Calculated properties

* LiCa (Pm$\bar{3}$m, #221): r2SCAN+rVV10 density 1.22 g/cm³, cohesive energy 1.91 eV/atom, states at Fermi level 0.818 per eV per atom